Calculated properties

According to optPBE-vdW, Sr₃Zn₂Al₇ [C2/m] has a density of states within about 0.4 eV of the Fermi level of 0.371 states/eV per atom.
According to r²SCAN, Ptᵢ[0] in Y₃PtAuAgIn₃ [P3] (27-atom cell) has a density of states within about 0.4 eV of the Fermi level of 0.390 states/eV per atom.
At the GGA-PBEsol level, the Ir₃Ni (100) surface [I4/mmm] (5.6 Å film) shows a surface energy of 3.13 J/m2.
At the HSE level, AgIn₁₂Bi₆ [R-3] shows a theoretical band gap of 0.00 eV.
According to SG4, the (010) surface of CoPS [P21/c] (5.3 Å film) (remark: doubtful: it includes the strain energy of another functional's geometry) has a surface energy of 1.59 J/m2.
According to LDA, a (010) film of MgIn3Sn2 (about 14 Å thick (on the ordered crystal's own axes), with Ge for the outermost Sn) has a work function of 4.35 eV.
According to rev-vdW-DF2, Mg₂RhIn₃ [Pmma] has a density of states within about 0.4 eV of the Fermi level of 0.349 states/eV per atom.
According to rVV10, a sheet of Pt₃SSe₂Te₃ [Cm] (1 layer) has a theoretical band gap of 0.90 eV.